Simulation summary

CsPN<sub>2</sub> (Fd-3m) by LDA => volume 13.4 Å³/atom
Hg<sub>5</sub>CdSe<sub>2</sub>Te<sub>4</sub> (C2) by PET-MAD-S 1.6+D3(BJ) (machine-learned potential) => volume 32.8 Å³/atom
Nb<sub>3</sub>C<sub>2</sub> (R-3c) by PET-OMAD-S (machine-learned potential) (remark: without LO-TO splitting) => highest zone-center phonon 697 cm-1
cubic Pt<sub>3</sub>Zr by r2SCAN (remark: without LO-TO splitting) => highest zone-center phonon 171 cm-1